Compound & Case & Functional & Remark & Mean Cl-Pd ICOHP (added Cl bonded to 2 Pd, with at least one of those over 0.6 Å above it) [eV] & Mean Cl-Pd bond order ICOBI (added Cl bonded to 2 Pd, with at least one of those over 0.6 Å above it) \\
\hline
palladium (110) surface, bare before adsorption, with 14.0 × 10¹⁴ Cl atoms/cm² adsorbed & 0.86 nm² supercell & r²SCAN+rVV10 & a rebuilt layer, which a real surface needn't reach; from a provisional projection; its electronic state is in doubt; r2SCAN+rVV10's magnetism here may be an artefact & -2.25 & 0.36 \\